Simulation summary

[derived from a calculation of effective masses (r2SCAN on HSE06+D3's structure, without spin-orbit coupling)] rhombohedral CdIn₂Se₄ (cadmium indium selenide) (space group R3̄m): r2SCAN mean in-plane electron effective mass me* = 0.11 m_0
[r2SCAN meta-GGA] monoclinic ordered Sn₀.₅Ge₀.₅I₂ (space group P2₁/m): r2SCAN mean in-plane electron effective mass me* = 0.18 m_0
[derived from a calculation of effective masses (r2SCAN on HSE06+D3's structure, without spin-orbit coupling)] monoclinic Hg₃ZrS₂Cl₆ (space group P2₁/c): r2SCAN mean in-plane electron effective mass me* = 1.23 m_0
[derived from a calculation of effective masses (r2SCAN on HSE06+D3's structure, without spin-orbit coupling)] monoclinic NbO₂Br (niobium dioxide bromide) (space group P2₁/m): r2SCAN mean in-plane electron effective mass me* = 0.52 m_0